Simulation summary

We ran PBEsol on hexagonal trilithium phosphide (+2% biaxial strain in the (11-20) plane, other dimensions held) and found that its average electron effective mass is 0.30 m0.